[PBEsol] Fe7Co (Fmmm), (110) surface, 9.9 Å film (remark: doubtful): surface formation energy = 3.03 J/m^2
[MACE-MPA-0 (machine-learned potential)] La5Ag3 (P4/mmm), (110) facet, 8.0 Å film: surface formation energy = 0.68 J/m^2
[HISS] SrGeF6 (Fm-3m), (110) facet, 5.9 Å film (remark: doubtful: it includes the strain energy of another functional's geometry): surface formation energy = 0.51 J/m^2
[PBEsol] Sc4RhInGa2 (R-3m), (10-10) surface, 6.8 Å film: surface formation energy = 1.41 J/m^2
[SCAN+rVV10] ordered MgZr0.5Ti0.5 (P4mm), (110) facet, 10.5 Å film (remark: doubtful: it includes the strain energy of another functional's geometry): surface formation energy = 1.50 J/m^2
[r²SCAN+D3(BJ)] BaSrPdAl (R3m), (11-20) facet, 8.8 Å film: surface formation energy = 0.65 J/m^2
[HSE06] KAuS3 (C2/c), (001) facet, 10.3 Å film: surface formation energy = 0.06 J/m^2
[PBEsol] HgZn2O3 (Fdd2), (010) facet, 5.1 Å film: surface formation energy = 0.58 J/m^2
[PBEsol] Au4Al (Cmmm), (010) facet, 9.7 Å film: surface formation energy = 1.13 J/m^2
[BEEF-vdW] VCoGe (Pnma), (100) facet, 11.9 Å film (remark: doubtful: it includes the strain energy of another functional's geometry): surface formation energy = 2.26 J/m^2
[PBEsol] ordered MgS0.5Se0.5 (Pmmn), (100) facet, 9.4 Å film: surface formation energy = 0.94 J/m^2
[r²SCAN+rVV10] Sc3CoAl3Sn2 (P-62m), (10-10) surface, 18.0 Å film: surface formation energy = 1.27 J/m^2
[PBEsol] LaOsGe3 (I4mm), (100) facet, 8.8 Å film: surface formation energy = 1.30 J/m^2
[r2SCAN] Se (Cmcm), (001) surface, 11.3 Å film (remark: doubtful: it includes the strain energy of another functional's geometry): surface formation energy = -0.15 J/m^2; vs experimental value: Se (P3121): mean surface energy 0.291 J/m² (sessile drop)
[HSE06] Nb8Mn (I4/mmm), (100) facet, 9.7 Å film (remark: doubtful: it includes the strain energy of another functional's geometry): surface formation energy = 2.46 J/m^2
[HSE06] Nb8Ir (I4/mmm), (110) facet, 13.7 Å film (remark: doubtful: it includes the strain energy of another functional's geometry): surface formation energy = 2.63 J/m^2